First-principles data

HSE06@PBE predicts that the (112̄0) surface plane of InBPSb in P3m1 (5.9 Å film) has a calculated Eg (direct) of 1.164 eV.